First-principles data

Within PBEsol, NiCuSn in I4mm is found to have a bulk modulus of 138 GPa.

In experiments on unstrained BAs (F-43m), the smallest direct gap is 4.12 eV (298 K, ellipsometry). Within PBEsol, cubic BAs in F-43m (-2.4% biaxial strain in the (001) plane) is found to have a calculated smallest direct gap of 3.110 eV.